DFT results

When Ca4RuIr2 (space group No. 12) is calculated with DFT (r2SCAN), the unscreened intraband plasma energy is 3.80 eV, the smallest eigenvalue of the unscreened plasma frequency tensor is 1.74 eV, the lowest-energy plasmon is 9.55 eV, the fraction of incident sunlight absorbed by an opaque specimen is 54 %, the luminous transmittance of a 10 nm thick film is 30 % and the width of the photon-energy range with hyperbolic dispersion is 0.35 eV.
When MgW4O12 (space group No. 1) is calculated with r2SCAN+U, the cell volume per atom is 12 Å^3/atom.
We ran DFT (r2SCAN) on Sr2CuCrO3S (space group No. 129) and found that its mean Bader charge on strontium atoms is 1.56 e, its mean Bader charge on copper atoms is 0.43 e, its mean Bader charge on chromium atoms is 1.75 e, its mean Bader charge on oxygen atoms is -1.37 e and its mean Bader charge on sulfur atoms is -1.18 e.
We ran DFT (r2SCAN) on La8CoGa2 (space group C2/m) and found that its magnetization is 0.038 T and its spin polarization at the Fermi level is -2 %.